At the SevenNet-0 (machine-learned potential) level, GaNbF6 (Fm-3m, no. 225) shows an enthalpy of formation of -2.6 eV per atom.
According to PET-OMat-S (machine-learned potential), RhNi3Zn4 (P4/mmm) has an enthalpy of formation of -0.3 eV per atom.
According to PBEsol, Ba2TiSnSe6 (Fm-3m, no. 225) has an enthalpy of formation of -1.1 eV per atom.
According to optB86b-vdW, Sr2MnO2Cl2 (I4/mmm, no. 139) (remark: doubtful: it includes the strain energy of another functional's geometry) has an enthalpy of formation of -2.5 eV per atom.
According to PBEsol, ordered In0.5Al0.5P0.25As0.75 (R3m, no. 160) has an enthalpy of formation of -0.3 eV per atom.
According to SevenNet-l3i5 (machine-learned potential), omeiite (OsAs2) (Pnnm) has an enthalpy of formation of -0.2 eV per atom.
At the PBEsol level, ZnInGaZrN4 (Pm, no. 6) shows an enthalpy of formation of -0.5 eV per atom.
According to LDA, Co4Pt5 (I4/mmm, no. 139) (remark: doubtful: it includes the strain energy of another functional's geometry) has an enthalpy of formation of 0.0 eV per atom.
At the TM level, Mn4Ni4BiSb3 (P-43m) (remark: doubtful: it includes the strain energy of another functional's geometry) shows an enthalpy of formation of -0.2 eV per atom.
According to vdW-DF-cx, La2AlSi2 (Immm, no. 71) has an enthalpy of formation of -0.7 eV per atom.
At the vdW-DF level, NaCdP (P63/mmc, no. 194) shows an enthalpy of formation of -0.3 eV per atom.
At the LDA level, Mg3Ir2RhSn3 (P-62m, no. 189) shows an enthalpy of formation of -0.4 eV per atom.
According to PBEsol, HfIrGe (P-6m2, no. 187) has an enthalpy of formation of -0.8 eV per atom.
According to HSE06, BiInSb2S6 (Imm2, no. 44) has an enthalpy of formation of 0.0 eV per atom.
According to PBEsol, MgPtPdSn (F-43m, no. 216) has an enthalpy of formation of -0.7 eV per atom.
At the r2SCAN+rVV10 level, LiFe2IO6 (R3, no. 146) shows an enthalpy of formation of -1.3 eV per atom.